Calculated properties

## Al3Pd7 (C2/m, #12), biaxially strained by -2.4% in the (010) plane
r2SCAN results
longest distance from Al to its first shell of neighbours: 3.091 Å
strain normal to the (010) plane: 2.776 %

## ordered Ga0.25Al0.75As0.5P0.5 (Pm, #6), [010] axis strained uniaxially by -1.5%
r2SCAN results
longest distance from Al to its first shell of neighbours: 2.453 Å
mean transverse strain: 0.349 %

## AlCo2NiPt2 (C2/m, #12), [001] axis strained uniaxially by -3%
PBEsol results
longest distance from Al to its first shell of neighbours: 2.658 Å
mean transverse strain: 0.873 %

## Al2As3Na2 (P21/c, #14), biaxially strained by -2.4% in the (010) plane
HSE06 results
longest distance from Al to its first shell of neighbours: 2.563 Å
strain normal to the (010) plane: 1.269 %

## Ag2AlCu2 (Imm2, #44), [100] axis strained uniaxially by -1%
r2SCAN results
longest distance from Al to its first shell of neighbours: 2.979 Å
mean transverse strain: 0.464 %

## Al3Co4Ge (Pmmm, #47), [001] axis strained uniaxially by -2%
PBEsol results
longest distance from Al to its first shell of neighbours: 2.951 Å
mean transverse strain: 0.899 %

## β-Mn-type Al2CMo3, [111] axis strained uniaxially by +0.8%
r2SCAN results
remark: doubtful: a reported test of magnetic order or of stability may not show what is said of it
longest distance from Al to its first shell of neighbours: 2.961 Å

## ordered LaCuAl0.5Ga2.5 (Amm2, #38), [001] axis strained uniaxially by +2.4%
r2SCAN results
longest distance from Al to its first shell of neighbours: 2.670 Å
mean transverse strain: -0.841 %

## AlGaS2Te (Pmm2)
HSE06 results
longest distance from Al to its first shell of neighbours: 2.563 Å

## Ag3Al4Ir6Rh3 (Cm, #8), under 8 GPa pressure
r2SCAN results
longest distance from Al to its first shell of neighbours: 3.119 Å
change in volume: -3.312 %

## AlNi3Pd3Ti5 (Imm2, #44), under 9 GPa pressure
r2SCAN results
longest distance from Al to its first shell of neighbours: 2.540 Å
change in volume: -4.939 %

## andalusite (Al2O5Si), under 4 GPa pressure
r2SCAN results
longest distance from Al to its first shell of neighbours: 2.036 Å
change in volume: -2.365 %

## Ag5Al4 (Immm)
r2SCAN results
longest distance from Al to its first shell of neighbours: 2.922 Å

## Al4CoNi3 (Pmmm, #47), biaxially strained by -1% in the (100) plane
r2SCAN results
longest distance from Al to its first shell of neighbours: 2.483 Å
strain normal to the (100) plane: 1.435 %

## Rb2Al2BiAsH2 (Pm), -1.6% uniaxial strain along [010]
HSE06 results
longest distance from Al to its first shell of neighbours: 1.661 Å
mean transverse strain: 0.401 %

## CaTi2O4-type Al2MgO4, biaxially strained by +1.2% in the (001) plane
r2SCAN results
longest distance from Al to its first shell of neighbours: 1.997 Å
strain normal to the (001) plane: -0.609 %

## FeAlSi2 (Cmcm), +3% uniaxial strain along [001]
r2SCAN results
longest distance from Al to its first shell of neighbours: 2.867 Å
mean transverse strain: -0.680 %

## Lu2AlNbO7 (Cm), -0.8% biaxial strain in the (001) plane
r2SCAN results
longest distance from Al to its first shell of neighbours: 1.805 Å
strain normal to the (001) plane: 0.840 %

## Fe3Al2 (Fdd2)
PBEsol results
longest distance from Al to its first shell of neighbours: 3.015 Å

## ordered IrRh2Al1.5Ga1.5 (Pmmm, #47), [100] axis strained uniaxially by +0.8%
r2SCAN results
longest distance from Al to its first shell of neighbours: 2.602 Å
mean transverse strain: -0.293 %

## C8H26Al2N4 (P-1, #2), under 3 GPa pressure
r²SCAN+D3(BJ) results
longest distance from Al to its first shell of neighbours: 1.575 Å
change in volume: -14.94 %

## ordered CaAuGa1.5Al0.5 (Cm, #8), [100] axis strained uniaxially by +1.2%
r2SCAN results
longest distance from Al to its first shell of neighbours: 2.834 Å
mean transverse strain: -0.228 %

## ordered Hf0.5Ti0.5PdNiAl (Pmn21, #31), biaxially strained by +1% in the (001) plane
r2SCAN results
longest distance from Al to its first shell of neighbours: 3.127 Å
strain normal to the (001) plane: -1.338 %

## AlB2Fe2 MAB phase
PBEsol results
longest distance from Al to its first shell of neighbours: 2.264 Å

## ordered Al0.8In0.2P0.4Sb0.6 (Imm2, #44), [001] axis strained uniaxially by -0.75%
HSE06 results
longest distance from Al to its first shell of neighbours: 2.673 Å
mean transverse strain: 0.247 %

## Al6Co5Pd (Cmmm, #65), [010] axis strained uniaxially by +0.5%
PBEsol results
longest distance from Al to its first shell of neighbours: 3.010 Å
mean transverse strain: -0.178 %

## Al5As4Sb (Imm2), +2.4% biaxial strain in the (001) plane
HSE06 results
longest distance from Al to its first shell of neighbours: 2.666 Å
strain normal to the (001) plane: -2.333 %

## Al4Co2TaTi (Pmm2, #25), biaxially strained by -0.75% in the (010) plane
r2SCAN results
longest distance from Al to its first shell of neighbours: 3.011 Å
strain normal to the (010) plane: 0.511 %

## Ag5AlPd3 (Imm2, #44), biaxially strained by -1.2% in the (010) plane
r2SCAN results
longest distance from Al to its first shell of neighbours: 2.981 Å
strain normal to the (010) plane: 1.718 %

## AlO4W (C2/m, #12), biaxially strained by +1.2% in the (001) plane
HSE06 results
longest distance from Al to its first shell of neighbours: 1.923 Å
strain normal to the (001) plane: -1.139 %

## Ga2Al2NP3 (Cm), +2% biaxial strain in the (100) plane
HSE06 results
longest distance from Al to its first shell of neighbours: 2.117 Å
strain normal to the (100) plane: -0.869 %

## AlBiO3 (C2/m), +1% biaxial strain in the (001) plane
r2SCAN results
longest distance from Al to its first shell of neighbours: 1.987 Å
strain normal to the (001) plane: -0.931 %